Compound, Space group, Case, Theory, Remark, Result
clean Mo(110), -, "reaction [C6H17N2Si]* + MoO2(acac)2 → acac* + [C6H17N2Si]MoO2(acac)* (MoO2(acac)2 = bis(acetylacetonato)dioxomolybdenum) at a full inhibitor layer of bis(dimethylamino)dimethylsilane (bound by SiMe2(NMe2)2 → SiC6H17N2* + ½ H2; 2.0 per nm²), 1.54 nm² surface unit cell, gas-phase pressure of 10 Pa", transition-state theory on rev-vdW-DF2//r²SCAN+rVV10, "not checked against measurements; from a constrained structure, not a true saddle; the adsorbed precursor is ionized, so this holds only at about one per cell; with estimated vibrations", log10 of the rate constant from the adsorbed state in s⁻¹ at 250 °C -27.5
a-HfO2/a-InGa3Zn2O8 interface with a nearby oxygen vacancy, -, "0.7 Å into the amorphous InGa3Zn2O8 from interface 1, total charge 0, reaction: the O vacancy + H2 → 2 H on its cations", r²SCAN+rVV10, "one path at one site in one model; an end point may not be fully relaxed; more than one step, with one saddle converged; the products have a lower arrangement; not checked against measurements", energy of the transition state relative to the final state 0.40 eV
gas-phase dissociative electron attachment e⁻ + SiF(NHMe) → SiF⁻ + NHMe, -, -, CCSD(T)//ωB97X-D3(BJ), not checked against measurements, 0 K thermochemical threshold energy 3.59 eV
alpha-quartz silica, #154, "iron-for-silicon substitution, charge +1, spin 3/2, about C2 symmetry, nucleus: Fe with 4 O at 1.69 Å, part of the defect and with the most spin", HSE, "transition-metal guests' couplings missed their lab check; the orbital term is left out, and may be large", isotropic ⁵⁷Fe hyperfine coupling constant A_iso -13.7 MHz; anisotropic ⁵⁷Fe hyperfine coupling constant b (A∥ = a + 2b) -3.68 MHz